Computed values

crystal  space group  case  functional  remark  highest optical phonon frequency at Γ [1/cm]
lithium zinc phosphate  I-4  uniaxial strain ε = +0.5% along [100]  r2SCAN  without LO-TO splitting  1026
PdSiS3  C2/m  -2.25% uniaxial strain along [010]  r2SCAN+rVV10  without LO-TO splitting  583
Ba2HfSe4  I4/mmm  +0.5% biaxial strain in the (001) plane  PBEsol+D3(BJ)  without LO-TO splitting  253
Mg4S2Te3Zn  R3m  -  PBEsol  without LO-TO splitting  366
chalcopyrite cadmium germanium phosphide  -  under uniaxial strain of -1.5% in the [001] direction, other dimensions fixed  HSE06  without LO-TO splitting  402
As4Ge2HgMg  I-4  under uniaxial strain of +2.4% in the [001] direction, other dimensions fixed  PBEsol  without LO-TO splitting  281
CoPdCu  Imm2  -  MACE-MPA-0 (machine-learned potential)  without LO-TO splitting  191
silicon monotelluride  Cmc21  -  r2SCAN+D3(BJ)  without LO-TO splitting  508